{"formula": "ordered Hf0.5Zr0.5O2", "sg": "Pc", "case": "aluminum incorporated on the zirconium sublattice paired with titanium incorporated on the hafnium sublattice, polar orthorhombic phase, Hf and Zr in alternate (001) planes, charge 0, spin 1/2, about C1 symmetry, nucleus: Zr with 7 O at 2.03 to 2.46 Å, 2.46 Å from the atom with the most spin", "xc": "hybrid DFT (HSE06)", "remark": "a lower, rearranged state exists; the isotropic part is numerically unsure by about 3 MHz; the isotropic part lacks core polarization", "smallest-magnitude principal value of the ⁹¹Zr hyperfine tensor [MHz]": 4.96, "zirconium-91 principal hyperfine coupling (intermediate in magnitude) [MHz]": 5.42, "⁹¹Zr principal hyperfine coupling constant of largest magnitude [MHz]": 5.67}
{"formula": "monoclinic hafnium oxide", "sg": "P21/c", "case": "carbon incorporated on the oxygen sublattice paired with zirconium incorporated on the hafnium sublattice, charge +1, spin 1/2, on the O site with 3 Hf at a mean 2.08 Å, about C1 symmetry, nucleus: Zr with 6 O at 2.08 to 2.22 Å and 1 C at 2.14 Å, part of the defect, 2.14 Å from the atom with the most spin", "xc": "hybrid DFT (HSE06)", "remark": "the isotropic part is numerically unsure by about 3 MHz; the isotropic part lacks core polarization", "smallest-magnitude principal value of the ⁹¹Zr hyperfine tensor [MHz]": -0.88, "zirconium-91 principal hyperfine coupling (intermediate in magnitude) [MHz]": -2.60, "⁹¹Zr principal hyperfine coupling constant of largest magnitude [MHz]": -8.56}
{"formula": "monoclinic zirconia", "case": "strontium incorporated on the zirconium sublattice paired with a vacancy on the oxygen sublattice, charge -1, spin 1/2, on the O site with 3 Zr at a mean 2.09 Å, about C1 symmetry, nucleus: Zr with 6 O at 2.07 to 2.18 Å, with the most spin", "xc": "hybrid DFT (HSE06)", "remark": "hardly checked against measurements for such a metal; much of the isotropic part may be the PAW potential's error; the isotropic part is numerically unsure by about 3 MHz; the orbital term is left out, and may be large; the isotropic part lacks core polarization", "smallest-magnitude principal value of the ⁹¹Zr hyperfine tensor [MHz]": -102, "zirconium-91 principal hyperfine coupling (intermediate in magnitude) [MHz]": -111, "⁹¹Zr principal hyperfine coupling constant of largest magnitude [MHz]": -151}
{"formula": "ZrSiO4 (zirconium silicate)", "sg": "I41/amd", "case": "phosphorus incorporated on the silicon sublattice paired with a vacancy on the zirconium sublattice, charge 0, spin 1/2, about C1 symmetry, nucleus: Zr with 8 O at 2.12 to 2.28 Å, 4.22 Å from the atom with the most spin", "xc": "hybrid DFT (HSE06)", "remark": "this charge is never the stable one; the isotropic part is numerically unsure by about 3 MHz; the isotropic part lacks core polarization", "smallest-magnitude principal value of the ⁹¹Zr hyperfine tensor [MHz]": 0.53, "zirconium-91 principal hyperfine coupling (intermediate in magnitude) [MHz]": 0.83, "⁹¹Zr principal hyperfine coupling constant of largest magnitude [MHz]": 1.10}